First-principles data

DFT-r2SCAN run on CuGePSe (R3m) finished: formation energy per atom = -0.20 eV/atom